Simulation summary

According to LAK on r2SCAN geometries, an H atom (of a hydroxyl; nearest O at 0.969 and 2.39 Å; its O has Zn at 2.00 Å (which has 4 O), In at 2.32 Å (6 O), In at 2.46 Å (6 O); H at 2.18 Å) at an O vacancy holding two H (charge +2; as one H on metal and a hydroxyl; the missing O was bonded to 1 In and 2 Zn; nearest metals Zn at 1.7 Å, In at 2.1 Å, Zn at 2.5 Å, In at 3.4 Å and In at 3.5 Å) in amorphous InZnO_x (In/Zn = 2/1) (remark: such values missed their lab check, which had only other elements; a learned potential made the glass) has a C_Q (e²qQ/h) of ²H of 0.294 MHz and an EFG asymmetry parameter η of 0.03.
At the r2SCAN+rVV10 level, a ferroelectric o-phase (Pca21) Hf0.5Zr0.5O2 (001) layer between two grounded Ti-terminated TiN (111) contacts (8 cation planes thick, ordered alloy, rock-salt TiN strained to fit the film, abrupt single-domain model, polarization counted from cubic fluorite, polarized from bottom to top, with one O vacancy in the outermost layer at the bottom interface, one per 79 Å², neutral cell) (remark: not checked against measurements; the film became distorted at an interface) shows an electrons transferred from defect to bottom-electrode atoms (Bader) of 0.88.
At the r2SCAN+rVV10 level, acetic acid adsorbed on TiN(111), with a full layer of F in the places of the next N (coverage 1.08 per nm², intact) (remark: an idealized termination) shows a distortion energy of the surface on adsorption of 0.02 eV, an E(adsorbate in adsorbed geometry) − E(relaxed free adsorbate) of 0.00 eV, an interaction energy between the deformed adsorbate and the deformed surface of -0.36 eV and a change in nonlocal dispersion energy on adsorption of -0.23 eV.
According to LAK on r2SCAN geometries, InGaZnO4 (R3m) with Re on 11.1% of the Ga sites (1.4×10²¹ cm⁻³) (crystal with Ga and Zn in separate layers, periodic array of neutral dopants, at the undoped r2SCAN lattice, site symmetry m, no spin-orbit coupling) (remark: not checked against measurements; another form is close in energy, and other methods may prefer it; the conduction band edge is ill-defined) has a doping-induced conduction band edge shift ΔEc for the lowest split level (majority spin) of -0.799 eV, a spectral weight of the lowest sublevel of the split conduction band edge (majority spin) of 25 %, a shift of the second-lowest majority-spin component of the split CBM relative to the undoped CBM of 0.270 eV and a majority-spin spectral weight of the second-lowest level of the split bottom of the conduction band of 73 %.